First-principles data

1. gaseous O3, name: ozone: B2GP-PLYP-D3(BJ)//ωB97X-D3(BJ) vertical ionization energy 12.69 eV, adiabatic electron affinity 2.74 eV
2. gaseous Mg(NH2), name: amidomagnesium: B2GP-PLYP-D3(BJ)//ωB97X-D3(BJ) (remark: not checked against measurements) vertical ionization energy 7.18 eV, adiabatic ionization energy 7.12 eV, vertical electron affinity EA_v 0.89 eV, adiabatic electron affinity 0.96 eV, vertical detachment energy of the anion 0.98 eV
3. gaseous Ti(NEt2)2, name: bis(diethylamido)titanium: B2GP-PLYP-D3(BJ)//ωB97X-D3(BJ) (remark: not checked against measurements) vertical ionization energy 5.55 eV, first adiabatic ionization energy (cation relaxes to a rearranged structure) 5.08 eV, vertical electron affinity EA_v 0.01 eV
4. gaseous SiH3(OEt), name: ethoxysilane: ωB97M-V//ωB97X-D3(BJ) (remark: not checked against measurements) vertical ionization energy 10.46 eV, adiabatic ionization energy 9.89 eV
5. gaseous ZnMe(iBu), name: isobutyl(methyl)zinc: B2GP-PLYP-D3(BJ)//ωB97X-D3(BJ) vertical ionization energy 8.82 eV
6. gaseous GeMe3(OSiH3), name: trimethyl(siloxy)germane: r2SCAN-D4//ωB97X-D3(BJ) (remark: not checked against measurements) vertical ionization energy 9.35 eV, adiabatic ionization energy 8.93 eV
7. gaseous Ga(OMe)2, name: dimethoxogallium: B2GP-PLYP-D3(BJ)//ωB97X-D3(BJ) (remark: not checked against measurements) vertical ionization energy 8.21 eV, adiabatic ionization energy 7.31 eV, vertical electron affinity EA_v 1.55 eV, adiabatic electron affinity 2.14 eV, vertical detachment energy of the anion 2.60 eV
8. gaseous Ru(OH)3, name: trihydroxoruthenium: PBE0-D3(BJ)//ωB97X-D3(BJ) (remark: not checked against measurements) vertical ionization energy 8.68 eV, adiabatic ionization energy 8.39 eV, vertical electron affinity EA_v 1.07 eV